## Pb2SnTiO6 (P4mm, tetragonal)
PBE0 results
computed band-gap energy: 4.03 eV

## BaSrZrTiO6 (F-43m, cubic), (001) in-plane biaxial strain of +1%
DFT-PBE results
volume: 13.8 A^3/atom

## AlBN2 (P-6m2, hexagonal)
PBE+D3(BJ) results
hole effective mass (harmonic mean over directions): 1.659 m_e

## silicon carbide (Cm, monoclinic)
WC results
remark: doubtful: it includes the strain energy of another functional's geometry
E_f: 0.20 eV per atom
experiment: SiC (phase not stated): formation enthalpy -65.3 kJ/mol (298 K)

## Mo3ReS8 (Imm2, orthorhombic), sheared by +1.8% between the [001] and [010] axes
GFN1-xTB (tight binding) results
DOS within ~0.4 eV of EF: 0.240 states/eV per atom

## RuNi (R-3m, rhombohedral)
revTPSS results
DOS within ~0.2 eV of EF: 1.321 states/eV per atom
mean Fermi speed: 3.687 10⁵ m/s

## GST124 (R-3m, rhombohedral)
DFT-r2SCAN results
DOS within ~0.2 eV of EF: 0.311 states/eV per atom

## ScGaAl2O6 (R3, rhombohedral), (0001) in-plane biaxial strain of +4.5%
CHGNet 0.3.0 (machine-learned potential) results
remark: without LO-TO splitting
ω_max(Γ): 643 cm⁻¹